DFT results

monoclinic HfO2 in P21/c, W on Hf's site next to a vacancy of Hf, charge -1, spin 1/2, about C1 symmetry, nucleus: Hf with 7 O at 2.04 to 2.24 Å, 2.22 Å from the atom with the most spin by DD-PBE0 on HSE06 geometries (remark: this charge is never the stable one; the isotropic part lacks core polarization) => isotropic hyperfine coupling constant of ¹⁷⁷Hf -17.2 MHz, axial part (A∥ − A_iso)/2 of the ¹⁷⁷Hf hyperfine tensor -0.61 MHz